With HSE06-D3(BJ)//r2SCAN+rVV10 with a ωB97M-V cluster correction, we obtain for the etch step (*O)2Si(CH3)2 + H2O(g) → (*O)2Si(CH3)(OH) + CH4(g) (H2O replacing CH3) on amorphous SiO2 with 4.1 Si-CH3 per nm² (at the Si that starts bonded to O at 1.64, O at 1.65, C at 1.84 and C at 1.85 Å, whose 1.85 Å bond breaks, 1.45 nm² cell) (remark: r2SCAN+rVV10 missed its lab check on barriers; may include the release of crowding strain; one patch of a glass that a learned potential made; one site of one small amorphous model) an intrinsic activation barrier (referenced to the adsorbed reactants) of 2.36 eV, a transition-state energy minus the sum of the isolated reactant energies of 2.03 eV and a reverse activation energy relative to the adsorbed products of 3.48 eV. Calculations on the reaction SnCl2(g) + H* → SnHCl2* (insertion in a surface bond) at a surface Si atom on H-passivated Si(110) (cell area 1.25 nm²) with rev-vdW-DF2//r2SCAN+rVV10 (remark: not checked against measurements) yield a transition-state energy above the adsorbed reactants of 1.68 eV, an energy of the activated complex with the isolated reactants taken as zero of 1.11 eV, a reverse activation barrier Ea,r of 1.37 eV and an overall activation energy (maximum energy increase from any state to any later state) of 1.68 eV. Calculations on the reaction SiH3Cl → SiH3* + Cl* on amorphous Al2O3 with 7.2 OH per nm² (1.11 nm² cell) with ωB97M-V//r2SCAN+rVV10 (remark: r2SCAN+rVV10 missed its lab check on barriers; a lower path may exist; includes a surface proton's move; one patch of a glass that a learned potential made; the slab has a lower form) yield a ΔE‡ (from the adsorbed state) of 1.30 eV. With RPBE//r2SCAN+rVV10, we obtain for the reaction AsH3(g) + H* → AsH2* + H2(g) (exchange with a surface group; the molecule's H atom bonds to the surface group's H atom, and the rest of the molecule stays on the surface) at a surface P atom on H-covered GaP(001)-2×2 (one H on each dimer, 1.18 nm² cell) (remark: not checked against measurements) a transition-state energy relative to the adsorbed state of 1.35 eV, a ΔE‡ measured from the infinitely separated reactants of 1.52 eV, a reverse activation energy from the adsorbed products of 0.91 eV and an overall barrier height, largest energy difference between any state and a later, higher one, counting desorption of 1.52 eV. Calculations on the reaction Mo(C6H6)* + H2 → MoH(C6H6)* + H* (with that H on an atom that held the fragment, with further changes of bonds) on amorphous Si3N4 with 4.3 NH2 and 4.3 NH per nm², carrying the product of Mo(C6H6)2 → Mo(C6H6)* + C6H6 (1.16 nm² cell) with HSE06-D3(BJ)//r2SCAN+rVV10 (remark: not checked against measurements; a lower path may exist; includes a rearrangement of the surface; its edge-sharing tetrahedra may be unusually reactive; one patch of a glass that a learned potential made; the adsorbed molecule has a nearly broken bond; the precursor's own reaction is doubtful; the slab has a lower form) yield a ΔE‡ (from the adsorbed state) of 1.58 eV. Calculations on the reaction SiH2Cl* + H* → SiH2* + HCl(g) (elimination from an adsorbed fragment; the group's Cl leaves with the other site's H, and its Si atom bonds to that site) at an atom of a step's edge and the lower terrace's nearest (Si-SiH2Cl and C-H) on otherwise H-covered 4H-SiC(000-1) with bilayer steps (2.62 nm² cell) with HSE06-D3(BJ)//r2SCAN+rVV10 (remark: not checked against measurements) yield an activation energy of 2.93 eV and a reverse activation energy from the adsorbed products of 1.54 eV. Calculations on the reaction SiH3CH3(g) → SiH2CH3* + H* (dissociative adsorption) at the two atoms of one dimer (bare Ge and bare Ge) on unpassivated, adsorbate-free Si(001) surface, 2×1 (2.36 nm² supercell) with rev-vdW-DF2//r2SCAN+rVV10 (remark: r2SCAN+rVV10 missed its lab check on barriers) yield a transition-state energy relative to the adsorbed state of 0.66 eV, a ΔE‡ measured from the infinitely separated reactants of 0.20 eV and a reverse activation barrier Ea(rev) of 1.61 eV. Calculations on the ligand transfer O* + SO2Cl2 → O-SO2Cl* + Cl*, which hands Cl to a top Hf atom (originally bonded to 6 O) on bare monoclinic HfO2(-111) (1.31 nm² cell) with rev-vdW-DF2//r2SCAN+rVV10 (remark: not checked against measurements; the barrier may be largely the molecule's release from another site; the ligand ends on another atom) yield a ΔE‡ relative to the adsorbed state of 0.33 eV, a relative energy of the transition state, with the separated reactants as zero of -0.41 eV, a barrier height for the reverse reaction of 1.61 eV and an overall energy barrier (largest energy rise from any state to any later state) of 0.33 eV.